Experiment gives undoped SnSe (phase not stated) a band gap of 0.9 eV (indirect, bulk). When Hf on the Sn site (Hf$_\text{Sn}$) in rock salt tin selenide (12.5% Hf doping) is calculated with TASK, the calculated width of the largest electronic gap close to E$_{F}$ is 0.359 eV and the calculated highest occupied to lowest unoccupied eigenvalue gap is 0.000 eV.